Simulation summary

Compound	Case	Theory	Remark	Result
clean (0001) surface of cobalt	surface Co atom (bonded to H and 9 Co; level with the adsorbate-free surface's top heavy atom; one of 3 alike) beside the adsorbed product of the step aniline → NHPh* + H* (aniline dissociates at a bond to H), coverage 1.19 per nm²	r²SCAN on r²SCAN+rVV10 geometries	the product may have lower forms	Bader charge of Co (ground state) 0.07 e; Bader charge of Co (with the core hole, counting its charge) -0.05 e; local spin moment of Co (ground state) 1.80 μB; local spin moment of Co (with the core hole) 0.47 μB; range of the initial-state Co 2p3/2 shifts over the like atoms (highest less lowest) 0.08 eV
bare CoSi₂(111) slab whose topmost trilayer is Si–Co–Si	surface Co atom (bonded to 7 Si, and to Si of the adsorbate; 0.4 Å below the adsorbate-free surface's top heavy atom) beside intact adsorbed SiH2(NEt2)2, coverage 0.91 per nm²	r²SCAN on r²SCAN+rVV10 geometries	partly dissociated, with a bond stretched by over 18%; at best metastable, as a reacted form is lower	Bader charge of Co (ground state) -1.10 e; Bader charge of Co (with the core hole, counting its charge) -0.83 e